Calculated properties

DFT (PBE) gives scandium niobate (space group Cmmm) a hole mass (harmonic mean over directions) of 2.159 m_e, a shear modulus (Hill average) of 90.47 GPa and a Young's modulus (Hill average) of 232.9 GPa.